Calculated properties

With GGA-PBEsol, we obtain for Ti3RuZn2 (space group I4/mmm) (I4/mmm order with 56% unlike pairs) an E_form of -0.36 eV atom⁻¹.
With B1WC, we obtain for Sn2ZnO2Cl2 (space group C2/m, no. 12) a calculated lowest direct bandgap of 3.340 eV.
Calculations on Cs2TlRhF6 (space group Fm-3m, no. 225) with PET-MAD-S 1.6 (machine-learned potential) yield an E_form of -2.43 eV atom⁻¹.
Calculations on CoAl4Ni2Cu (space group P4mm, no. 99) with GGA-PBEsol yield a V/N of 11.9 Å3/atom.